Task: estimate the r²SCAN+rVV10 result for monoclinic SnTe5 in P2/m, No. 10.
Answer: ΔEQ(¹¹⁹Sn) 0.32 mm/s